Calculated properties

Q: What does DFT-r2SCAN give for an O atom (bonded to 2 In and 1 Zn; 3.41 Å from the defect) at an O vacancy (charge +2; the missing O was bonded to 2 In and 1 Ga; nearest metals In at 2.2 Å, Ga at 2.3 Å, Zn at 2.8 Å and In at 3.3 Å) in low-density amorphous InGaZnO4 (4.75 g/cm³) (remark: such values missed their lab check; a learned potential made the glass; includes a lasting rearrangement of the glass)?
A: The ¹⁷O QCC (C_Q) is 4.39 MHz and the asymmetry parameter of the nuclear quadrupole interaction is 0.86.